DFT results

1. InGaZnO$_4$ (amorphous, surface OH: 6.9 nm⁻²), band of the Al-C stretch of CH3 bonded to Al (mixed with the skeletal bend at Al bonded to C and three O; rock of CH3 bonded to Al; one mode per cell) at the reacting site before the step O-AlMe(OiPr)* + H2O → O-Al(OH)(OiPr)* + CH4 (earlier: AlMe2(OiPr) monomer binds at O-H and loses Me as CH4), 1.2 nm² surface cell: rev-vdW-DF2 (remark: not checked against measurements; one small patch, and a learned potential made the glass) IR intensity per cell from the dynamic dipole normal to the surface 12 km/mol